Calculated properties

- (-111)-oriented monoclinic ZrO2 after surface hydroxylation (4.5 × 10¹⁴ OH/cm² in bridging sites), surface O atom (bonded to H and Zr, and to Si of the adsorbate; 0.1 Å above the adsorbate-free surface's top heavy atom) beside intact adsorbed SiH2I2, areal coverage of 0.75 per square nanometer: HSE06 ΔSCF on r2SCAN+rVV10 geometries (remark: its lab check passed, but had no case like this; at best metastable, as a reacted form is lower; a bond of the surface opens) binding energy Eb of the oxygen 1s level with respect to the vacuum level of the surface without adsorbates (calibrated to one measured line) 536.84 eV, O 1s core-level shift with respect to the substrate line 2.20 eV
- adsorbed Bi cluster of size n = 4 on Al(111), lowest-lying isomer found, unreacted with the support: r2SCAN+rVV10 in VASP (remark: this method missed its lab check) mean adsorption energy per atom relative to free atoms (positive = exothermic) 2.72 eV
- hydroxylated HfO2(-111) (monoclinic) with 2.3 terminal OH, 2.3 bridging OH and 2.3 H2O per square nanometre, reaction O-H* + GaMe3 → O-GaMe2* + CH4 (first ligand exchange), A = 1.31 nm² per surface cell: transition-state theory on r2SCAN+rVV10 (remark: this method missed its lab check on barriers) common logarithm of the barrier-crossing frequency per free site, in s⁻¹, from the gas at 1 Torr and 200 °C 4.3, common logarithm of the barrier-crossing frequency per free site, in s⁻¹, from the gas at 1 Torr and 300 °C 3.5, common logarithm of the barrier-crossing frequency per free site, in s⁻¹, from the gas at 1 Torr and 400 °C 3.0
- breakup of surface-bound CH3OH into adsorbed CH3 and OH fragments on the (110) face of molybdenum already carrying 12.5 CO per square nanometer, in-plane cell area 1.12 nm²: harmonic transition-state theory on RPBE//rev-vdW-DF2 log₁₀(k_−1/s⁻¹), reverse step, per site with θ = 1 for each reacting adsorbate, T = 300 °C 1.1, log10 of the probability of reaction per impinging gas molecule at 300 °C, provided the layer does not block it -26.2
- single Sb adatom at a close-packed step of Pt(100): transition-state theory on PBEsol with r2SCAN+rVV10's prefactor (remark: the same calculation in r2SCAN+rVV10 missed its lab check on barriers; the prefactor is assumed, and may be tenfold off) step-edge exchange rate per path for adatom descent at 25 °C 9.3e-13 s⁻¹, step-edge exchange rate per path for adatom descent at 100 °C 7.6e-08 s⁻¹, step-edge exchange rate per path for adatom descent at 250 °C 0.030 s⁻¹, step-edge exchange rate per path for adatom descent at 400 °C 38 s⁻¹
- amorphous InGaZnO4, O atom (bonded to 1 In and 2 Ga; 3.24 Å from the defect) at interstitial H (charge +1; as a hydroxyl; nearest metals Ga at 2.6 Å, In at 2.7 Å, In at 2.7 Å, Ga at 3.0 Å and Zn at 3.4 Å): r²SCAN (remark: not checked against measurements; a learned potential made the glass; includes a lasting rearrangement of the glass; without the cell's charged background, about 0.2 eV higher per unit of positive charge; with the core hole its sign may differ) initial-state chemical shift of the O 1s binding energy from its mean in the defect-free film 0.44 eV, initial-state O 1s core-level shift (CLS) from the same atom's binding energy in the pristine structure -0.12 eV
- Si(100)-(2×1) with the dangling bond of each dimer atom saturated by H, band of the skeletal bend at CH bonded to two C and Si (mixed with the Si-C stretch of CH bonded to two C and Si; bend of CH bonded to two C; the lower in wavenumber of 2 such; one mode per cell) at the reacting site after the step Si-H* + CoCp2 → Si-C5H5* + CoH(C5H5), in-plane cell area of 1.2 nm²: r2SCAN+rVV10 (remark: the product may have lower forms) wave number (harmonic) 696 cm⁻¹
- pristine cobalt (0001) substrate, surface Co atom (bonded to H and 9 Co; level with the adsorbate-free surface's top heavy atom; one of 2 alike) beside the adsorbed product of the step NMe2* → MeN=CH2* + H* (earlier: NMe2 is adsorbed alone), areal coverage of 1.19 per square nanometer: PBEsol ΔSCF on r2SCAN+rVV10 geometries (remark: its lab check passed, but had no case like this; the product may have lower forms; about the mean of a spin-split line) Co 2p3/2 core-level shift with respect to the substrate line -0.14 eV